DFT results

Nb3CN2 (Amm2) was studied in PBEsol+DMFT, where its largest long-lived d-shell local moment in the paramagnetic state equals 0.042 μB, its maximum instantaneous local moment of a d shell equals 1.630 μB and its quasiparticle mass enhancement equals 1.064.

Within GLLB-SC, Al2GaInN4 (C2/m) (at 12 gigapascals) is found to have a calculated VBM–CBM gap of 4.4 eV.

Within HSE06, Sc2PC (R-3m) (with the lattice vectors of Sc2PO) is found to have a calculated VBM–CBM gap of 0.0 eV.

Within r2SCAN, Zn3CdO4 (R3m) (-0.8% equibiaxial strain in (11-20)) is found to have an E_strain of 0.980 meV per atom and an average in-plane stress (tensile positive) of -1.515 GPa.

Within SCAN+rVV10, BiNaKRb (F-43m) is found to have a V/N of 35 Å3/atom.

BTe (P-3m1) was studied in PBEsol+D3(BJ), where its V/N equals 19 Å3/atom.

Within r2SCAN, TaTiAl (P4/nmm) is found to have a V/N of 17 Å3/atom.

Within HSE06, CaNiSn3 (I4mm) (remark: without LO-TO splitting) is found to have a maximum zone-center phonon frequency (no LO-TO splitting) of 231 1/cm.

Within CAM-B3LYP, Mg2Ag2Sr3P4 (P-3m1) (+2% equibiaxial strain in (10-10)) is found to have a V/N of 24 Å3/atom.

Within HSE06, RuCuZn2 (P4/mmm) is found to have a density of states N(E) averaged over approximately E_F ± 0.2 eV of 0.248 states/eV per atom, an average v_F of 6.154 10⁵ m/s, a modulus of rigidity (Hill average) of 79.18 GPa, an isotropic Young's modulus in the Voigt–Reuss–Hill (VRH) scheme of 203.8 GPa, a C11 of 255.4 GPa and a C12 of 87.58 GPa.

Ca2Hf3O8 (C2/m) was studied in LDA, where its V/N equals 13 Å3/atom.

Within DD-r²SCANH, NaLiZnSiSe4 (Pc) is found to have a calculated VBM–CBM gap of 4.1 eV.

Within PBEsol, Fe2Ni3Au (P4/mmm) is found to have a polycrystalline transverse sound velocity of 2.629 km/s and a Debye temperature from elastic wave velocities of 384.7 K.

Al3Ag2Y (P6/mmm) was studied in MACE-MPA-0 (machine-learned potential), where its modulus of rigidity (Hill average) equals 52.09 GPa, its isotropic Young's modulus in the Voigt–Reuss–Hill (VRH) scheme equals 132.6 GPa, its C11 equals 157.7 GPa, its C12 equals 60.25 GPa, its C13 equals 61.13 GPa and its C33 equals 197.7 GPa.

PbHgCs2Cl6 (Fm-3m) was studied in PBEsol, where its bulk modulus equals 30 GPa.

Tl3YAc2Te6 (C2/m) was studied in PBEsol (remark: without LO-TO splitting), where its maximum zone-center phonon frequency (no LO-TO splitting) equals 142 1/cm.

Pb3S2Se (C2/c) ((001) biaxial strain, ε_∥ = -2.4%, ε_⊥ = 0) was studied in LDA, where its calculated VBM–CBM gap equals 0.0 eV.

Within MACE-MPA-0 (machine-learned potential), AgScMnCl6 (P312) (remark: without LO-TO splitting) is found to have a maximum zone-center phonon frequency (no LO-TO splitting) of 256 1/cm.

Within HSE06, ZnSn2PbSe3S (Cm) is found to have a V/N of 28 Å3/atom.

Within r2SCAN, AlTi2N (R3m) is found to have a V/N of 13 Å3/atom.

Within r2SCAN, V2TaTiGe2 (P4mm) is found to have a lowest optical phonon frequency at Γ (imaginary shown as negative) of 89.33 1/cm.

Within PBEsol, Ga3InN2As2 (R3m) (remark: without LO-TO splitting) is found to have a maximum zone-center phonon frequency (no LO-TO splitting) of 549 1/cm.

Zn2CaP2 (P-3m1) (under uniaxial strain of +4.5% in the [11-20] direction, other dimensions fixed) was studied in DD-PBE0, where its calculated VBM–CBM gap equals 1.0 eV.

Na3PS3 (R3m) was studied in PBEsol, where its bulk modulus equals 23 GPa.

ZnCd2SeTe2 (P3m1) was studied in Stillinger-Weber (force field) (remark: without LO-TO splitting), where its maximum zone-center phonon frequency (no LO-TO splitting) equals 290 1/cm.

Within r2SCAN, VF2Cl2 (P2/c) (at 4.5 gigapascals) is found to have a calculated VBM–CBM gap of 0.2 eV.

Ag3Al (Pm-3m) was studied in PBEsol, where its electron-phonon mass enhancement parameter λ equals 0.347 and its electronic mean free path at T = 300 K equals 15.54 nm.

Ag4Pd2Y (I4/mmm) was studied in PET-OMAD-S (machine-learned potential), where its formation enthalpy equals -0.2 eV per atom.

Au3RhHf2 (P4mm) (+1% [110] uniaxial strain) was studied in PBEsol, where its lowest optical phonon frequency at Γ (imaginary shown as negative) equals 67.39 1/cm.

ZnMgO2 (Cmmm) was studied in MS1, where its calculated VBM–CBM gap equals 2.4 eV. When Mg0.5Zn0.5O (alloy) is measured, the band gap is 4.5 eV (film, metastable solid solution).

BiNiIn (F-43m) was studied in SOGGA, where its V/N equals 21 Å3/atom.

Within HSE06, IrLiK2H6 (P-3m1) is found to have a V/N of 14 Å3/atom.